Computed values

compound; symmetry; case; functional; result
SnAu2Ca5; No. 69; Pt replacing Au, 1 out of 8; r2SCAN; "cell parameter a 11.21 Å; unit-cell parameter b 11.24 Å; unit-cell parameter c 14.70 Å; ⟨d_NN⟩ (dopant site, 9-fold coordination) 3.040 Å; change in average atomic volume -0.653 %"
SrPb3; Pm-3m; -; SCAN; N(E) within ~0.4 eV of E_F 0.420 states/eV per atom